TiPdO4 [No. 109] by r2SCAN meta-GGA → Ti–O nearest-neighbor distance 1.91 Å, Pd–O nearest-neighbor distance 1.98 Å
PuCaCs2I6 [No. 225] by r2SCAN+rVV10 → effective density of states at the valence band edge at 300 K 8.6e+20 cm⁻³, energy offset ΔE to the next same-spin valence band 0.00 eV
Mg2LaGe [No. 123] by r2SCAN meta-GGA → elastic shear modulus 35.0 GPa, tensile modulus 84.8 GPa, Poisson's ratio (μ) 0.21, ρ 4.35 g cm⁻³, modulus of hydrostatic compression 47.5 GPa, universal anisotropy index (5G_V/GR + KV/KR − 6) 0.61
Hf2Pd3Au3 [R32] by r2SCAN meta-GGA → density of electronic states at εF 0.41 per eV per atom
IrLa6Br11 [No. 12] by r2SCAN+rVV10 → La 5d orbital occupancy per atom 1.8, occupied La 5d band centre relative to the VBM -3.50 eV, La 4f orbital occupancy per atom 0.2, occupied La 4f band centre relative to the VBM -3.14 eV, Ir 5d orbital occupancy per atom 7.7, occupied Ir 5d band centre relative to the VBM -2.58 eV
Al2Cu2NbTa [No. 38] by r2SCAN meta-GGA → density of electronic states at εF 0.45 per eV per atom
AuLi2NaO2 [No. 58] by r2SCAN meta-GGA → hole effective mass along c 1.9 m₀, hole effective mass along [010] 4.8 m₀, m*h,a 15 m₀
Ba2PbB6O12 [R-3] by r2SCAN meta-GGA → conduction-band density-of-states effective mass 3.6 m₀, Nc at 300 K 1.7e+20 cm⁻³, E_CB2 − E_CB1 0.53 eV, hole eff. mass 2.7 m₀, valence-band density-of-states effective mass 2.5 m₀, effective density of states at the valence band edge at 300 K 9.8e+19 cm⁻³
GaCu2SrS4 [No. 121] by r2SCAN meta-GGA → density of electronic states at εF 0.31 per eV per atom
AgK3Rb2P2 [No. 194] by r2SCAN+rVV10 → heat of formation -0.36 eV/atom
Al3Ir4Nb [No. 123] by r2SCAN meta-GGA → heat of formation -0.97 eV/atom
C16H15BrN2O2 [No. 9] by r2SCAN+rVV10 → energy above hull (E_hull) 175 meV/atom, E_coh per atom 5.05 eV/atom, ρ 1.71 g cm⁻³
AmGeO [R-3m] by r2SCAN shifted to the HSE06 gap → long-wavelength limit of the optical refractive index n∞ 3.61, electronic contribution to the dielectric constant 13.1, 589 nm refractive index 3.16, double refraction at long wavelengths 0.477, birefringence at 589 nm 0.464, lowest photon energy with direct absorption coefficient α_dir ≥ 1 μm⁻¹ 1.52 eV
Sn3AuCa3 [No. 12] by r2SCAN meta-GGA → DOS at EF with SOC 0.24 per eV per atom
Pd2KRb3As2 [No. 6] by r2SCAN+rVV10 → on-site magnetic moment m_Pd 0.16 μ_B
Ir3RhSi4 [No. 6] by r2SCAN meta-GGA (remark: metallic, and in good metals electrons carry most of the heat) → K/μ 2.08, longitudinal elastic wave velocity (vl) 5.66 km s⁻¹, transverse acoustic velocity 3.06 km s⁻¹, average sound velocity 3.42 km s⁻¹, ΘD 423 K, minimum lattice thermal conductivity κ_min 1.1 W/(m·K)
Ba8As5F [No. 82] by r2SCAN+rVV10 → mh (∥ ab) 0.74 m₀, hole effective mass along c 1.2 m₀
IrLa2 [No. 62] by r2SCAN meta-GGA → spectral position of the reflectivity minimum 560 nm, reflectance R(λ_dip) 43 %
FeTa2O6 [P42/mnm] by HSE06 hybrid DFT → maximum absolute site-projected moment within Fe spheres 3.50 μ_B; vs expt.: ordered moment 4.08 μB (for Fe)
ZnMnO5P [No. 15] by HSE06 hybrid DFT → calculated band-gap energy 2.77 eV
ScKBr4 [No. 15] by r2SCAN+rVV10 → atomic volume 32.5 Å³/atom
Au5Cu4Pt [No. 123] by r2SCAN meta-GGA → mean Bader charge on platinum atoms -0.10 e, mean Bader charge on copper atoms 0.37 e, mean Bader charge on gold atoms -0.28 e
MoWO4 [No. 65] by r2SCAN+U → bulk modulus B0 234 GPa
YScCo2Al [Imm2] by r2SCAN meta-GGA → elastic tensor component C44 23.2 GPa, elastic tensor component C55 43.2 GPa, elastic tensor component C66 39.3 GPa
GaCu5Pt6 [No. 71] by r2SCAN meta-GGA → mean imaginary dielectric constant ε₂ due to interband transitions at wavelengths of 800 to 2500 nm 29
CaPdAl [Pbcm] by r2SCAN meta-GGA → Ca 3d contribution to N(EF) in states per eV per Ca atom 0.33, Pd 4d contribution to N(EF) in states per eV per Pd atom 0.10, Al 3p contribution to N(EF) in states per eV per Al atom 0.40
Mo6W5Nb [No. 71] by r2SCAN meta-GGA → heat of formation -0.04 eV/atom
Rb2NbI6O18 [No. 148] by HSE06 hybrid DFT → calculated min. direct gap 1.51 eV
monoclinic penkvilksite (Na2TiSi4O11·2H2O) by r2SCAN shifted to the HSE06 gap → lowest photon energy with direct absorption coefficient α_dir ≥ 1 μm⁻¹ 5.27 eV, calculated E_onset − Eg 0.01 eV, lowest photon energy with direct absorption coefficient α_dir ≥ 10 μm⁻¹ 5.41 eV, absorption coefficient at 589 nm from direct transitions 0.00 per μm, theoretical maximum power conversion efficiency of a 0.5 μm thick solar cell from direct absorption 0.0 %
K2PbNiN6O12 [No. 202] by r2SCAN+U → elastic shear modulus 16.6 GPa, tensile modulus 43.4 GPa, Poisson's ratio (μ) 0.31, ρ 3.49 g cm⁻³, modulus of hydrostatic compression 37.8 GPa, universal anisotropy index (5G_V/GR + KV/KR − 6) 2.2
AgSnF6 [P-1] by r2SCAN meta-GGA → elastic tensor component C11 46.7 GPa, elastic tensor component C12 3.3 GPa, elastic tensor component C13 25.0 GPa, elastic tensor component C22 32.4 GPa, elastic tensor component C23 19.4 GPa, elastic tensor component C33 59.2 GPa
AuLa4TeSe2 [No. 10] by HSE06 hybrid DFT → calculated band-gap energy 0.00 eV